First-principles data

| crystal | space group | theory | L* | CIELAB a* (+ red, − green) | CIELAB b* (+ yellow, − blue) | C* (CIELAB color) |
|---|---|---|---|---|---|---|
| EuMn₂O₃ | #164 | r²SCAN+U | 44 | -4 | -4 | 5 |
| Mg₃Ga₂Al₃ | #194 | r²SCAN | 91 | -1 | -1 | 1 |
| Fe₂CoCuN | #123 | r²SCAN | 73 | 2 | 1 | 2 |
| AcTcPO | #129 | r²SCAN | 58 | 3 | -3 | 5 |